- MgV2O6 (space group C2): r2SCAN+rVV10 density 2.62 g/cm³, cohesive energy 5.82 eV/atom